DFT results

At the rev-vdW-DF2 level, a thin (110)-oriented layer of Zr4ScN5 (roughly 10 Å in thickness, a {210} face of the cubic parent, outermost nitrogen substituted with oxygen) shows a D(E) averaged from about 0.2 eV below to about 0.2 eV above E_F of 0.442 states/eV per atom.
At the HISS level, an orthorhombic Sn2In3Ni5(110) slab [Cmcm] (7.9 Å slab) shows a D(E) averaged from about 0.2 eV below to about 0.2 eV above E_F of 0.364 states/eV per atom.
At the r²SCAN+rVV10 level, monoclinic ZrTl2Se3 [P21/m] shows a directional harmonic mean hole mass ⟨1/m_h*⟩⁻¹ of 0.335 m_e.
According to r2SCAN, Si incorporated on the Sb sublattice in orthorhombic Cu3SbS4 [Pmn21] (1 of 4 replaced) has a D(E) averaged from about 0.4 eV below to about 0.4 eV above E_F of 0.309 states/eV per atom.
According to r2SCAN, Co incorporated on the Cu sublattice in orthorhombic HfCuScSe4 [Imma] (1 of 4 replaced) (remark: doubtful: the moment doesn't fit the electron count, so bands are partly filled on this k-mesh) has a net spin magnetization integrated over the cell of 2.372 μ_B and a largest local magnetic moment (spin contribution) of 2.117 μ_B.
According to HSE06, tetragonal Li2K2SSe [P4mm] has a unit-cell edge length a of 4.401 Å and a unit-cell parameter c of 7.115 Å.
According to BEEF-vdW, Sn6Ge5Si [P3m1] has a D(E) averaged from about 0.4 eV below to about 0.4 eV above E_F of 0.166 states/eV per atom.
According to r2SCAN, N substituting for O (site 4 of 5) in Na2H4NiSe2O10 [P-1] (1 in 20) has a net spin magnetization integrated over the cell of 5 μ_B and a largest local magnetic moment (spin contribution) of 1.715 μ_B.
At the rev-vdW-DF2 level, Hf incorporated on the Ta sublattice (site 1 of 2) in 1T'-TaTe2 (1 of 9 replaced) shows a D(E) averaged from about 0.4 eV below to about 0.4 eV above E_F of 0.464 states/eV per atom.
According to r²SCAN+SOC, a monoclinic TlBeCl3(001) slab [C2/m] (10.5 Å slab) has an electron affinity of 2.99 eV.
As measured, InTe (I4/mcm) has a formation enthalpy of -17.2 kcal/mol (298 K). At the rSCAN level, TlSe-type InTe shows a heat of formation of -0.37 eV per atom.
According to HSE06, Ge incorporated on the P sublattice in tetragonal Al3N2P [I-4m2] (1 of 9 replaced) has an energy of substitution of 2.74 eV.
At the LDA level, a 2D slab of monoclinic Pt2VS4Te2 [C2/m] (2 monolayers) (remark: doubtful: the cells may differ in a second way, such as a distortion that only some of them made, so their differences needn't come from the stated change) shows an electron work function of 5.05 eV.
At the r2SCAN level, Br incorporated on the I sublattice in tetragonal HgCu2I4 [P-42m] (1 of 16 replaced) shows a unit-cell edge length a of 6.075 Å, a unit-cell parameter c of 6.312 Å, an avg. dopant–NN distance (3 neighbors) of 2.575 Å and a volume change per atom of -1.025 %.
According to PBEsol, a tetragonal Au4NiY5(110) slab [P4/mmm] (7.5 Å slab) has a specific surface energy of 1.13 J/m².
At the PBEsol level, a neutral Cu-on-Se antisite (next to 1 Cu and 3 Ti) in tetragonal InTi4CuSe8 [I-4m2] (28-atom cell, μ_i = μ_i(pure element)) shows a ΔE_f of 3.99 eV.
According to PBEsol, monoclinic Cd2Si2P3As [C2] has a directional harmonic mean hole mass ⟨1/m_h*⟩⁻¹ of 0.223 m_e, a Hill shear modulus of 38.09 GPa, a Hill Young's modulus E_H of 98.37 GPa, a VRH Poisson's ratio of 0.291, a polycrystalline longitudinal sound velocity of 5.479 km/s and a transverse acoustic velocity v_T in polycrystalline form of 2.973 km/s.
According to SevenNet-l3i5+D3(BJ) (machine-learned potential), a neutral Zn vacancy (site 3 of 6) in monoclinic Zn6SSe2Te3 [Pm] (24-atom cell, μ_i = μ_i(pure element)) has a ΔE_f of 1.73 eV.
At the r²SCAN+SOC level, the (010) surface of Au3GaSn [P21/m] (6.3 Å film) shows an electron work function of 4.63 eV.
According to evGW0@r²SCAN, a neutral F vacancy in trigonal PbNaCsF6 [P312] (periodic cell with 27 atoms) (remark: doubtful) has a theoretical maximum gap around the Fermi energy of 4.378 eV.
According to r2SCAN, a neutral H interstitial in hexagonal Mo3TiSe8 [P-6m2] (36-atom cell, μ_i = μ_i(pure element)) (remark: doubtful: it includes the strain energy of another functional's geometry) has a ΔE_f of 0.11 eV.
At the PBEsol level, Ga substituting for In in Ag2In2Se3Te [C2] (1 in 8) shows an energy of substitution of -0.08 eV.
According to HSE06, a thin (100)-oriented layer of HfScMg (approximately 8 Å thick) has an electron work function of 3.24 eV.
According to PBEsol, a cubic ScRbCs2F6(110) slab [Fm-3m] (13.2 Å slab) has a specific surface energy of 0.25 J/m².